crystal  symmetry  case  functional  remark  result
gas-phase ligand exchange Al(CH3CH(CH3)O)(CH3)2 + Ga(CH3)3 → Al(CH3)3 + Ga(CH3CH(CH3)O)(CH3)2  -  -  PW6B95-D3(BJ)//ωB97X-D3(BJ)  not checked against measurements  298 K reaction enthalpy 56.1 kJ/mol
bixbyite In2O3  Ia-3  vacancy of In next to a vacancy of O, on the In site with 6 O neighbours at a mean 2.19 Å, net spin 1 μB at charge 0 and 0 μB at charge -1  r2SCAN  one charge is never the lowest (negative U)  configuration coordinate displacement ΔQ for the 0/-1 transition 2.61 amu^½ Å; largest single-atom relaxation between charge states 0 and -1 0.14 Å
reaction Ni(CH2CHCH2)2(g) + 2 SiH3N(CH3)2(g) → NiSi2(s) + CH3CHCH2(g) + 2 HN(CH3)2(g) + CH2CCH2(g) + 2 H2(g)  -  -  RPBE//rev-vdW-DF2  this method missed its lab check, putting depositions too far uphill  reaction energy without zero-point or thermal corrections -0.71 eV; ΔG at 200 °C with each gas at 1 bar -2.57 eV; ΔG at 300 °C with each gas at 1 bar -2.96 eV; ΔG at 400 °C with each gas at 1 bar -3.34 eV
clean β-Si3N4(10-10) slab  -  surface Si atom (bonded to 3 N, and to C of the adsorbate; 0.4 Å above the adsorbate-free surface's top heavy atom) beside intact adsorbed GaMe3, at a coverage of 0.76/nm²  r2SCAN+rVV10  partly dissociated, with a bond stretched by over 18%; at best metastable, as a reacted form is lower  distance from Si to its nearest bonded N neighbour 1.69 Å; longest Si-N bond distance 1.71 Å; r(Si_surf–C_ads) 1.91 Å
HfSiO4  I4_1/amd, tetragonal  (Si_Hf–P_Si) defect complex, most stable configuration of each charge state  HSE06  the supercell may bias an open shell's anisotropy; a charge isn't stable at this strain; not checked against measurements  defect level E(+1/0) − E_v, (001) biaxial strain of -2% 5.748 eV
electron-impact appearance of py⁺ from gaseous LaCl3(py), with neutral LaCl3 and 2 e⁻ as co-products  -  py: pyridine  r2SCAN-D4//ωB97X-D3(BJ)  not checked against measurements  0 K thermochemical limit for the reaction 10.16 eV
α-cristobalite SiO2(101) surface with 4.9 single silanol groups/nm²  -  reaction O-AlBr2* + NH3 → O-AlBr(NH2)* + HBr (co-reactant's ligand exchange; following O-H* + AlBr3 → O-AlBr2* + HBr; the grafted Al is bonded to one O and one OH of the surface), simulation box cross-sectional area: 1.63 nm2  HSE06-D3(BJ)//r2SCAN+rVV10  the saddle covers only part of the step; the saddle may be that of another motion  calculated thin-slab band gap with surface states for the activated complex 5.38 eV
AlH2(dmap) adsorbed on Al/Cu-terminated θ-CuAl2(101)  -  dmap: 1-dimethylamino-2-propoxide  optB88-vdW//rev-vdW-DF2  the same calculation in rev-vdW-DF2 missed its lab check on binding energies; a bond is so stretched that an adsorbate may be little more than its pieces  ΔG of adsorption at 200 °C and a pressure of 10 Pa, harmonic adsorbate model -0.34 eV; ΔG of adsorption at 300 °C and a pressure of 10 Pa, harmonic adsorbate model -0.06 eV; ΔG of adsorption at 400 °C and a pressure of 10 Pa, harmonic adsorbate model 0.22 eV
amorphous In-Ga-Zn-O (In:Ga:Zn = 3:2:1)  -  O atom (bonded to 2 In and 1 Ga; 3.19 Å from the defect) at an O vacancy (charge +2; the missing O was bonded to 1 Ga and 3 Zn; nearest metals Zn at 2.4 Å, Zn at 2.5 Å, Zn at 2.6 Å, Ga at 2.7 Å and In at 3.1 Å)  r2SCAN  not checked against measurements; a learned potential made the glass; without the cell's charged background, about 0.2 eV higher per unit of positive charge; with the core hole its sign may differ  ΔE_B(O 1s, initial state) with respect to the pristine-film O average -0.17 eV; O 1s BE shift (initial state only, same atom, defective minus pristine) 0.00 eV
In-Zn-O in the amorphous phase (In:Zn at. ratio 1:2)  -  84 O atoms, quenched sample no. 6, free of defects  r2SCAN  not checked against measurements; a learned potential made the glass  initial-state ΔBE(O 1s), avg. of the 3 atoms bonded to 2 In + 1 Zn vs. avg. of all O -0.25 eV; initial-state ΔBE(O 1s), avg. of the 31 atoms bonded to 2 In + 2 Zn vs. avg. of all O 0.05 eV; initial-state ΔBE(O 1s), avg. of the 5 atoms bonded to 3 In + 1 Zn vs. avg. of all O -0.15 eV; initial-state ΔBE(O 1s), avg. of the 3 atoms bonded to 1 In + 2 Zn vs. avg. of all O -0.08 eV; initial-state ΔBE(O 1s), avg. of the 28 atoms bonded to 1 In + 3 Zn vs. avg. of all O 0.07 eV; average initial-state O 1s binding energy shift of the 7 atoms coordinated by 4 Zn, relative to the average over all O atoms -0.02 eV
gas-phase dissociative ionization e⁻ + GaCl2(hfac) → GaCl(hfac)⁺ + Cl + 2 e⁻  -  hfac: hexafluoroacetylacetonato  PBE0-D3(BJ)//ωB97X-D3(BJ)  not checked against measurements  0 K thermochemical limit for the reaction 11.62 eV
corundum (Al2O3)  -  (Zn_Al–C_O) defect complex, charge 0, spin 1/2, about C1 symmetry, nucleus: O with 3 Al at 1.82 to 2.03 Å and 1 Zn at 2.11 Å, 2.55 Å from the atom with the most spin  HSE06  this charge is never the stable one  p-projected spin magnetization within the atom's PAW sphere 0.055 electrons
splitting of surface-bound CH3F into surface-bound CH3 and one fluorine adatom on the molybdenum/silicon-terminated (110) face of tetragonal MoSi2  -  -  harmonic transition-state theory on optB88-vdW//rev-vdW-DF2  the same calculation in rev-vdW-DF2 missed its lab check on barriers  log₁₀ of the forward rate constant k_f (s⁻¹) at 200 °C 5.6; log₁₀ of the forward rate constant k_f (s⁻¹) at 300 °C 7.0; log₁₀ of the forward rate constant k_f (s⁻¹) at 400 °C 8.0; log10(k_rev/s⁻¹) at 300 °C, per site at unit coverages -4.3; base-10 logarithm of the reactive sticking coefficient at 300 °C -4.3
BN  F-43m  Cu on B's site, net spin 2 μB at charge 0 and 1 μB at charge -1, in a metastable form at charge 0  HISS  the carrier changes its orbital on the way; from an extrapolated curve; such barriers missed their lab check, and real ones can be far lower  height of the crossing point above the initial-state minimum in the configuration coordinate diagram, hole capture at q = -1 1.54 eV
H-free a-SiO_xC_y with 9 at.% C (cell composition Si42C10O64)  -  reaction Si-O + H2S → Si-SH + H-O of one molecule with one Si-O bond, for one representative 1.67 Å Si–O bond, attacked Si coordinated by 3 O and 1 C, leaving O by 2 Si, Si–O–Si angle 131°  r2SCAN+rVV10  this method missed its lab check on reaction energies; the glass is a bond-switching model  Δ_rG at 25 °C and gas partial pressures of 1 bar each 1.93 eV; Δ_rG at 400 °C and gas partial pressures of 1 bar each 2.57 eV; Δ_rG at 900 °C and gas partial pressures of 1 bar each 3.38 eV
monoclinic HfO2  -  (Sn_Hf–C_O) defect complex, charge +1, spin 1/2, on the O site with 3 Hf at a mean 2.08 Å, about C1 symmetry, nucleus: O with 3 Hf at 2.10 to 2.16 Å, 2.72 Å from the atom with the most spin  r2SCAN on HSE06 geometries  this charge is never the stable one  nuclear quadrupole coupling constant of ¹⁷O 1.14 MHz; net unpaired spin inside the atomic Voronoi polyhedron 0.037 electrons
Ni  Fm-3m, cubic  P bound to a monovacancy, ferromagnetic state, P–Ni coordination number 12  RPBE  -  QTAIM atomic charge q(P) -0.35 e; V_Bader(P) 13.5 Å3; local magnetic moment on P 0.01 Bohr magnetons; total magnetic moment change ΔM with respect to the pristine host -3.1 Bohr magnetons
1L AlTe (GaSe type) on polar 1L In2S3 (α-In2Se3 type)  -  (1×1)/(1×1) supercell, polar-layer lattice strained to fit, out-of-plane dipole of the polar layer away from the GaSe-type AlTe on its sixfold side  rev-vdW-DF2  not checked against measurements; rough, as the gap is nearly or fully closed  electrostatic potential difference (top vacuum minus bottom vacuum) -0.493 V
Ru substituting for Ni at the Σ7 (321)[-111] symmetric tilt grain boundary in CsCl-type NiAl  -  substituting for Ni 0.5 Å from the boundary plane, one solute atom per 0.92 nm²  r2SCAN  not checked against measurements  segregation energy from substitutional solution in the NiAl bulk (negative when the solute is bound) -0.02 eV
SiO2 on Si0.75Ge0.25(110) strained to the silicon lattice  -  Si dangling bond (backed by three Si, a centre of the Pb family) near the interface, 0.7 Å into the Si0.75Ge0.25 from interface 2, total charge -1, reaction: Si-H → H in one of that atom's back bonds  r2SCAN + harmonic transition-state theory  one path at one site in one model; a carrier stays in the bands, so the reacting atoms have another charge; only H's modes are counted, with one too many at the saddle; no tunnelling; the same calculation in HSE06 missed its lab check  H/D KIE for the forward step at 125 °C 1.2; H/D KIE for the forward step at 400 °C 1.1
amorphous In-Ga oxide (In:Ga = 1:5)  -  O atom (of a hydroxyl; neighbours Ga at 1.86 Å (which has 5 O), In at 2.26 Å (6 O); H at 0.982 Å; 0.98 Å from the defect) at interstitial H (charge +1; as a hydroxyl; nearest metals Ga at 2.3 Å, Ga at 2.5 Å, Ga at 2.7 Å, In at 2.9 Å and In at 3.1 Å), 1 eV broadening, energy scale calibrated to ZnO's measured peak  r2SCAN with a full core hole  not checked against measurements; a learned potential made the glass  maximum cross-section σ_max of the 1st of 2 O K-edge absorption peaks 1.06 Mb; O K-edge XAS peak cross-section (peak 2 of 2) 1.07 Mb
Ga-Zn-O in the amorphous phase (Ga:Zn at. ratio 1:2)  -  Zn atom (bonded to 5 O; 3.78 Å from the defect) at interstitial H (charge -1; as a hydroxyl; nearest metals Ga at 2.3 Å, Zn at 2.4 Å, Ga at 2.6 Å, Ga at 2.7 Å and Zn at 2.8 Å)  r2SCAN  not checked against measurements; a learned potential made the glass; it may ionize in a larger cell; metals trap two of the electrons, and in HSE06 such forms are almost never as stable as charge +1; without the cell's charged background, about 0.2 eV higher per unit of positive charge; with the core hole its sign may differ  ΔE_B(Zn 1s, initial state) with respect to the pristine-film Zn average 0.25 eV; Zn 1s BE shift (initial state only, same atom, defective minus pristine) -0.05 eV
Pd at the Σ5 (001) twist GB in fcc Rh  -  segregation site: most open Rh, boundary area per solute atom = 0.72 nm²  r2SCAN  this method missed its lab check  segregation energy relative to a substitutional site in bulk Rh (negative = favorable segregation) -0.38 eV
O dangling bond (backed by one Ge) with added H near the interface of GeO2 on Ge(111)  -  d_int = 5.3 Å (in a-GeO2, from interface #2)  HSE06  one site in one model; shallow levels aren't counted; a lower structure may be missing  single stable charge state over the full range of E_F in the Ge gap 0.00 e